[RPBE ΔSCF on r²SCAN+rVV10 geometries] clean Mo(110), surface Mo atom (bonded to 10 Mo, and to Se of the adsorbate; level with the adsorbate-free surface's top heavy atom; one of 3 alike) beside reacted H2Se (split into Se (on Mo) and 2 × H (on Mo)), coverage 0.89 per nm² (remark: its lab check passed, but had no case like this; other products may be lower): BE(Mo 3d5/2) relative to the Fermi edge with single-line experimental calibration = 227.75 eV, molybdenum 3d5/2 core-electron binding energy shift (ΔCEBE) from the same level in the substrate = -0.14 eV